With optB88-vdW on rev-vdW-DF2 geometries, we obtain for an ordered monolayer of the thiol C12H23F3S (R-SH → RS* + ½ H2, R = 12,12,12-trifluorododecyl) on (111) face of bare platinum (grafting density 5 molecules/nm², 1 per simulation cell) (remark: not checked against measurements) a reaction energy per molecule (from the uncoated surface and the gas, negative if favourable) of -2.71 eV.
Calculations on an ordered monolayer of the sulfonic acid C12H26O3S (R-SO3H → RSO3* + H*, R = dodecyl, H* on a surface anion) on bare (1-102) surface of α-Al2O3 (grafting density 4.11 molecules/nm², 1 per simulation cell) with r2SCAN+rVV10 on rev-vdW-DF2 geometries (remark: not checked against measurements) yield a reaction energy per molecule (from the uncoated surface and the gas, negative if favourable) of -4.58 eV.
With rev-vdW-DF2, we obtain for an ordered monolayer of the thiol C6H5F9S (R-SH → RS* + ½ H2, R = 1H,1H,2H,2H-perfluorohexyl) on (0001) face of bare cobalt (grafting density 3.81 molecules/nm², 2 per simulation cell) (remark: not checked against measurements) a reaction energy per molecule (from the uncoated surface and the gas, negative if favourable) of -2.13 eV, a reaction energy per area (from the uncoated surface and the gas, negative if favourable) of -8.1 eV/nm² and a work function of the uncoated surface of 5.23 eV.
With r2SCAN+rVV10 on rev-vdW-DF2 geometries, we obtain for an ordered monolayer of the amine C18H39N (R-NH2 → RNH2*, R = octadecyl) on bare tetragonal SrTiO3(001), SrO-ended (grafting density 3.3 molecules/nm², 1 per simulation cell) (remark: not checked against measurements) a reaction energy per molecule (from the uncoated surface and the gas, negative if favourable) of -2.28 eV.
With r2SCAN+rVV10 on rev-vdW-DF2 geometries, we obtain for an ordered monolayer of the thiol C10H5F17S (R-SH → RS* + ½ H2, R = 1H,1H,2H,2H-perfluorodecyl) on (111) face of bare nickel (grafting density 2.75 molecules/nm², 1 per simulation cell) (remark: not checked against measurements) a reaction energy per molecule (from the uncoated surface and the gas, negative if favourable) of -2.56 eV and a work function of the uncoated surface of 5.01 eV.
Calculations on an ordered monolayer of the phosphonic acid C12H27O3P (R-PO(OH)2 → RPO3H* + H*, R = dodecyl, H* on a surface anion) on pristine MgO(100) (grafting density 3.25 molecules/nm², 2 per simulation cell) with r2SCAN+rVV10 on rev-vdW-DF2 geometries (remark: not checked against measurements) yield a reaction energy per molecule (from the uncoated surface and the gas, negative if favourable) of -3.31 eV.
With BEEF-vdW on rev-vdW-DF2 geometries, we obtain for an ordered monolayer of the phosphonic acid C12H24F3O3P (R-PO(OH)2 → RPO3H* + H*, R = 12,12,12-trifluorododecyl, H* on a surface anion) on clean rutile SnO2(110) slab (grafting density 3.11 molecules/nm², 2 per simulation cell) (remark: not checked against measurements; sensitive to the slab's thickness; a proton has passed between the heads, so the equation gives their average form) a reaction energy per molecule (from the uncoated surface and the gas, negative if favourable) of -3.55 eV.
With BEEF-vdW on rev-vdW-DF2 geometries, we obtain for an ordered monolayer of the phosphonic acid C2H7O3P (R-PO(OH)2 → RPO3H* + ½ H2, R = ethyl) on (111) face of bare rhodium (grafting density 3.22 molecules/nm², 1 per simulation cell) (remark: not checked against measurements) a reaction energy per molecule (from the uncoated surface and the gas, negative if favourable) of -1.10 eV and a work function of the uncoated surface of 5.37 eV.
With r2SCAN+rVV10 on rev-vdW-DF2 geometries, we obtain for an ordered monolayer of the phosphonic acid C2H7O3P (R-PO(OH)2 → RPO3H* + ½ H2, R = ethyl) on (111) face of bare silver (grafting density 3.47 molecules/nm², 1 per simulation cell) (remark: not checked against measurements) a reaction energy per molecule (from the uncoated surface and the gas, negative if favourable) of -1.46 eV and a work function of the uncoated surface of 4.56 eV.
Calculations on an ordered monolayer of the thiol C11H24OS (R-SH → RS* + H*, R = 11-hydroxyundecyl, H* on a surface anion) on pristine (10-10) surface of wurtzite ZnO (grafting density 2.98 molecules/nm², 1 per simulation cell) with r2SCAN+rVV10 on rev-vdW-DF2 geometries (remark: not checked against measurements) yield a reaction energy per molecule (from the uncoated surface and the gas, negative if favourable) of -2.99 eV.
With rev-vdW-DF2, we obtain for an ordered monolayer of the thiol C6H5F9S (R-SH → RS* + H*, R = 1H,1H,2H,2H-perfluorohexyl, H* on a surface anion) on bare anatase TiO2(101) (2.07 molecules per nm², 2 per cell) (remark: not checked against measurements; protons moved, so the layer isn't quite the equation's product) a reaction energy per molecule (from the uncoated surface and the gas, negative if favourable) of -1.25 eV and a reaction energy per area (from the uncoated surface and the gas, negative if favourable) of -2.6 eV/nm².
With BEEF-vdW on rev-vdW-DF2 geometries, we obtain for an ordered monolayer of the carboxylic acid C5H10O2 (R-COOH → RCOO* + H*, R = butyl, H* on a surface anion) on β-Ga2O3, clean (010) surface (grafting density 4.37 molecules/nm², 3 per simulation cell) (remark: not checked against measurements; the uncoated surface has a lower, rebuilt form) a reaction energy per molecule (from the uncoated surface and the gas, negative if favourable) of -2.24 eV.
Calculations on an ordered monolayer of the carboxylic acid C11H5F17O2 (R-COOH → RCOO* + H*, R = 1H,1H,2H,2H-perfluorodecyl, H* on a surface anion) on clean h-La2O3(0001) surface (grafting density 2.49 molecules/nm², 1 per simulation cell) with rev-vdW-DF2 (remark: not checked against measurements; includes a rearrangement of the surface) yield a reaction energy per molecule (from the uncoated surface and the gas, negative if favourable) of -2.53 eV and a reaction energy per area (from the uncoated surface and the gas, negative if favourable) of -6.3 eV/nm².
Calculations on an ordered monolayer of the sulfonic acid C4H10O3S (R-SO3H → RSO3* + ½ H2, R = butyl) on (111) face of bare gold (grafting density 3.92 molecules/nm², 2 per simulation cell) with r2SCAN+rVV10 on rev-vdW-DF2 geometries (remark: not checked against measurements; without the herringbone reconstruction) yield a reaction energy per molecule (from the uncoated surface and the gas, negative if favourable) of -0.55 eV and a work function of the uncoated surface of 5.30 eV.
With optB88-vdW on rev-vdW-DF2 geometries, we obtain for an ordered monolayer of the thiol C18H38S (R-SH → RS* + ½ H2, R = octadecyl) on (110) face of bare tungsten (grafting density 4.04 molecules/nm², 2 per simulation cell) (remark: not checked against measurements) a reaction energy per molecule (from the uncoated surface and the gas, negative if favourable) of -4.34 eV.
Calculations on an ordered monolayer of the alkene C8H3F5 (Si-H* + R-CH=CH2 → Si-CH2CH2R*, R = pentafluorophenyl) on Si(111), with one H on each top Si atom (2.61 molecules per nm², 1 per cell) with rev-vdW-DF2 (remark: not checked against measurements) yield a reaction energy per molecule (from the uncoated surface and the gas, negative if favourable) of -1.63 eV and a reaction energy per area (from the uncoated surface and the gas, negative if favourable) of -4.3 eV/nm².
Calculations on an ordered monolayer of the thiol C8H18S (R-SH → RS* + ½ H2, R = octyl) on pristine ZrN(100) (grafting density 4.77 molecules/nm², 1 per simulation cell) with optB88-vdW on rev-vdW-DF2 geometries (remark: not checked against measurements) yield a reaction energy per molecule (from the uncoated surface and the gas, negative if favourable) of -2.82 eV.
Calculations on an ordered monolayer of the amine C4H11N (R-NH2 → RNH2*, R = butyl) on bare Al(111) (3.63 molecules per nm², 1 per cell) with optB88-vdW on rev-vdW-DF2 geometries (remark: not checked against measurements; a thicker slab binds a little more weakly) yield a reaction energy per molecule (from the uncoated surface and the gas, negative if favourable) of -1.11 eV.
With optB88-vdW on rev-vdW-DF2 geometries, we obtain for an ordered monolayer of the sulfonic acid C12H26O3S (R-SO3H → RSO3* + H*, R = dodecyl, H* on a surface anion) on clean rutile GeO2(110) slab (grafting density 2.8 molecules/nm², 1 per simulation cell) (remark: not checked against measurements; sensitive to the slab's thickness) a reaction energy per molecule (from the uncoated surface and the gas, negative if favourable) of -3.69 eV.
Calculations on an ordered monolayer of the carboxylic acid C3H6O2 (R-COOH → RCOO* + ½ H2, R = ethyl) on (110) face of bare tantalum (grafting density 4.35 molecules/nm², 1 per simulation cell) with rev-vdW-DF2 (remark: not checked against measurements; a carboxylate has bent over, and binds through its carbon too) yield a reaction energy per molecule (from the uncoated surface and the gas, negative if favourable) of -3.41 eV and a reaction energy per area (from the uncoated surface and the gas, negative if favourable) of -14.8 eV/nm².
Calculations on an ordered monolayer of the carboxylic acid C7HF5O2 (R-COOH → RCOO* + H*, R = pentafluorophenyl, H* on a surface anion) on bare monoclinic ZrO2(-111) (3.38 molecules per nm², 3 per cell) with BEEF-vdW on rev-vdW-DF2 geometries (remark: not checked against measurements) yield a reaction energy per molecule (from the uncoated surface and the gas, negative if favourable) of -2.27 eV.
Calculations on an ordered monolayer of the carboxylic acid C19H38O2 (R-COOH → RCOO* + H*, R = octadecyl, H* on a surface anion) on bare GaN(10-10) (4.06 molecules per nm², 2 per cell) with rev-vdW-DF2 (remark: not checked against measurements) yield a reaction energy per molecule (from the uncoated surface and the gas, negative if favourable) of -4.48 eV and a reaction energy per area (from the uncoated surface and the gas, negative if favourable) of -18.2 eV/nm².
Calculations on an ordered monolayer of the carboxylic acid C13H26O2 (R-COOH → RCOO* + ½ H2, R = dodecyl) on (0001) face of bare rhenium (grafting density 4.36 molecules/nm², 2 per simulation cell) with r2SCAN+rVV10 on rev-vdW-DF2 geometries (remark: not checked against measurements) yield a reaction energy per molecule (from the uncoated surface and the gas, negative if favourable) of -2.54 eV and a work function of the uncoated surface of 5.17 eV.
With optB88-vdW on rev-vdW-DF2 geometries, we obtain for an ordered monolayer of the phosphonic acid C6H6F9O3P (R-PO(OH)2 → RPO3H* + ½ H2, R = 1H,1H,2H,2H-perfluorohexyl) on (100) face of bare copper (grafting density 2.63 molecules/nm², 1 per simulation cell) (remark: not checked against measurements) a reaction energy per molecule (from the uncoated surface and the gas, negative if favourable) of -2.21 eV.